Task: estimate the ωB97M-V/SMD//B3LYP-D4 with no outer waters and a literature proton hydration energy result for the dissociation of [FeF(H2O)5]⁺ into [FeF(OH)(H2O)4] and H⁺ in aqueous solution (remark: this method missed its lab check; the method's mean absolute error on like measurements is 4.1 log units).
Answer: pK_a at 25 °C 9.4 and standard reaction free energy ΔG° at 25 °C 53.9 kJ mol⁻¹

Task: estimate the LC-ωPBE-D3(BJ)/SMD//B3LYP-D4 with no outer waters and a literature proton hydration energy result for the dissociation of [RuF2(H2O)4]⁺ into [RuF2(OH)(H2O)3] and H⁺ in aqueous solution (remark: the same calculation in ωB97M-V/SMD missed its lab check; the method's mean absolute error on like measurements is 4.1 log units).
Answer: pK_a at 25 °C 4.8

Q: What does LC-ωPBE-D3(BJ)/SMD//B3LYP-D4 with no outer waters and a literature proton hydration energy give for the aqueous equilibrium [TeO(OH)5]⁻ ⇌ [TeO2(OH)4]²⁻ + H⁺ (remark: the same calculation in ωB97M-V/SMD missed its lab check; the method's mean absolute error on like measurements is 4.1 log units)?
A: The pK_a at 25 °C is 17.3.

Q: What does DLPNO-CCSD(T)/CBS//B3LYP-D4 plus ωB97M-V/SMD solvation with no outer waters and a literature proton hydration energy give for the reaction [TaCl(OH)4(H2O)](aq) ⇌ [TaOCl(OH)3(H2O)]⁻(aq) + H⁺(aq) (remark: the same calculation in ωB97M-V/SMD missed its lab check; the method's mean absolute error on like measurements is 4.4 log units)?
A: The pK_a at 25 °C is 1.6.

Q: What does ωB97M-V/SMD//B3LYP-D4 with 12 explicit outer waters give for the reaction [Sb(C2O4)(OH)(H2O)](aq) ⇌ [Sb(C2O4)(OH)2]⁻(aq) + H⁺(aq) (ligand, in any protonation state: oxalate) (remark: this method missed its lab check; the method's mean absolute error on like measurements is 1.6 log units)?
A: The pK_a at 25 °C is 2.9 and the standard reaction free energy ΔG° at 25 °C is 16.7 kJ mol⁻¹.

Q: What does ωB97M-V/SMD//B3LYP-D4 with 12 explicit outer waters give for the aqueous-phase deprotonation reaction C3H5N2⁺ → C3H4N2 + H⁺ (ligand, in any protonation state: pyrazole) (remark: the method's mean absolute error on like measurements is 1.1 log units; a structure keeps a stray imaginary mode)?
A: The pK_a at 25 °C is 2.6 and the standard reaction free energy ΔG° at 25 °C is 14.7 kJ mol⁻¹.

Task: estimate the ωB97M-V/SMD//B3LYP-D4 with 12 explicit outer waters result for the dissociation of [CrCl2(H2O)4]⁺ into [CrCl2(OH)(H2O)3] and H⁺ in aqueous solution (remark: this method missed its lab check; the method's mean absolute error on like measurements is 1.6 log units).
Answer: pK_a at 25 °C 6.2 and standard reaction free energy ΔG° at 25 °C 35.5 kJ mol⁻¹

Q: What does PBE0-D3(BJ)/SMD//B3LYP-D4 with no outer waters and a literature proton hydration energy give for the formation of neutral [Cu(C6H4O2)(H2O)2] plus H2O and H⁺ from the [Cu(C6H5O2)(H2O)3]⁺ cation in water (ligand, in any protonation state: catecholate) (remark: the same calculation in ωB97M-V/SMD missed its lab check; the method's mean absolute error on like measurements is 4.1 log units; a ligand is largely a radical, so the oxidation state is only formal)?
A: The pK_a at 25 °C is 6.4.